When Cd3Zn2SSe4 in R3m is calculated with r2SCAN meta-GGA, the direction-averaged hole mass mh (harmonic mean) is 0.341 m0. We ran DFT (PBEsol) on MgSc2SnO6 in #146 (at p = 8 GPa) and found that its theoretical energy band gap is 4.06 eV. We ran DFT (PBEsol) on Zr2TaNb5S12 in #1 and found that its G_Hill is 43.86 GPa, its VRH-averaged elastic modulus E is 107.6 GPa, its ν_VRH is 0.227, its polycrystalline longitudinal sound velocity is 5.021 km s⁻¹ and its transverse acoustic velocity vT in polycrystalline form is 2.983 km s⁻¹. We ran r2SCAN meta-GGA on Sn3GeO8 in #115 and found that its a-axis lattice constant is 3.932 angstrom, its c-axis lattice parameter is 9.947 angstrom, its theoretical density is 6.011 g/cm3, its nearest-neighbor distance averaged over all atoms is 1.980 angstrom, its shortest Sn–neighbor distance in the first coordination shell is 2.032 angstrom and its longest Sn–X distance (X = first-shell neighbor) is 2.099 angstrom. We ran r2SCAN meta-GGA on LaScTa2O8 in C2 (-3% biaxial strain in the (100) plane, other dimensions held) and found that its energy relative to the unstrained structure is 28.91 meV/atom and its mean in-plane normal stress in the tension-positive convention is -13.31 GPa. When Li3MoO3F3 in #146 (at p = 3 GPa) is calculated with DFT (PBEsol), the low-frequency dielectric constant is 9.4. When LaTlSeTe in #160 is calculated with r2SCAN meta-GGA, the low-frequency dielectric constant is 19.9. We ran SG4 on CsLiSnBr4Cl2 in C2 (-1% biaxial strain in the (001) plane) and found that its theoretical energy band gap is 2.27 eV. When spinel Mg2GeO4 ((001) in-plane biaxial strain of +1%) is calculated with r2SCAN meta-GGA, the low-frequency dielectric constant is 8.2. When SrPbSO6 in #149 is calculated with r2SCAN meta-GGA, the low-frequency dielectric constant is 14.6. When KZnAs in #194 is calculated with r²SCAN+D3(BJ), the ΔEf is -0.60 eV/atom. When Al3NP2 in P63mc (at 7.5 GPa) is calculated with r2SCAN meta-GGA, the minimum optical phonon frequency ω_min at the Γ point (imaginary modes negative) is 56.92 1/cm.